Calculated properties

SiGe3C6 (space group Cm) was studied in vdW-DF3-opt2 (remark: doubtful: it includes the strain energy of another functional's geometry), where its ΔE_f equals 0.84 eV/atom.
La2GeSi (space group Pmc21) was studied in MACE-MPA-0 (machine-learned potential), where its B_0 equals 59 GPa.